C3 Ge1 Ta4 (0001) surface in #194 by r2SCAN => surface formation energy 1.8 J/m^2
Cu3 Hf1 O12 Ta3 (11-23) surface in #161 by r2SCAN => surface formation energy 1.0 J/m^2
Be1 Ga8 Mg3 Te16 (111) surface in #81 by r2SCAN (remark: may be polar) => surface formation energy 0.4 J/m^2
Au2 Mo1 Nb2 (112) surface in #139 by r2SCAN+rVV10 => surface formation energy 2.2 J/m^2
Ge1 Te5 Zn4 (132) surface in #82 by r2SCAN+rVV10 => surface formation energy 0.3 J/m^2